Computed values

## NbCu2KS4 in Ama2, carriers: both
HSE results
HSE06 conduction-band effective mass in the light-mass direction: 1.34 mₑ
maximum eigenvalue of the electron effective mass tensor at the HSE06 level: 33.16 mₑ
assured electron density-of-states effective mass (HSE06): 3.25 mₑ
electron Fermi-surface complexity factor calculated with the HSE06 hybrid functional: 2.9
assured electron complexity factor (HSE06): 2.3
HSE06 minimum direct CB1–CB2 splitting near the CBM: 0.01 eV